Calculated properties

We ran GGA-PBE on rhombohedral Ta3MoVC5 (R3m, #160) ((11-20) in-plane biaxial strain of +0.5%) and found that its strain perpendicular to the (11-20) plane is -0.310 %.
When trigonal Al3AsSb2 (P3m1, #156) ((11-20) in-plane biaxial strain of -3%) is calculated with GGA-PBE, the strain perpendicular to the (11-20) plane is 2.074 %.
When Ge3Si (R3m) (-1.2% biaxial strain in the (11-20) plane) is calculated with GGA-PBEsol, the strain perpendicular to the (11-20) plane is 0.618 %.
We ran GGA-PBEsol on rhombohedral ordered InP0.4As0.6 (R3m, #160) ((11-20) in-plane biaxial strain of -0.75%) and found that its strain perpendicular to the (11-20) plane is 0.574 %.